Within r2SCAN meta-GGA, an aluminum–vacancy defect pair (Al_Hf–V_O) in hafnium zirconate (space group Pc, No. 7) (polar orthorhombic phase, Hf and Zr in alternate (001) planes, charge +1, on the O site with 2 Hf at 2.04 to 2.13 Å and 1 Zr at 2.17 Å) (remark: such values missed their lab check) is found to have an initial-state O 1s binding-energy shift from the perfect crystal (one atom 5.0 Å from the defect's centre) of 0.35 eV and an initial-state O 1s binding-energy shift from the perfect crystal (one atom 5.1 Å from the defect's centre) of 0.40 eV.